TaV2C2 in R-3m, rhombohedral
functional: r²SCAN
formation energy per atom: -0.59 eV/atom

Sb2O5 in C2/c, monoclinic, (110) surface plane, on: cation
functional: r²SCAN
ΔE_ads(NH3) at a metal/metalloid cation site: -1.88 eV

TiTaReAu in P4/nmm, tetragonal
functional: r²SCAN
volume per atom: 16.3 Å³/atom

Mg2RuCl6 in R-3
functional: r²SCAN+rVV10
net spin moment: 0.00 μ_B/atom